crystal & space group & method & result \\
\hline
Li4PtIn & P6/mmm & r2SCAN & E$_f$ -0.46 eV/atom \\
CsCl-type IrAl(110) surface & - & r2SCAN & E$_{surf}$ 1.97 J m-2 \\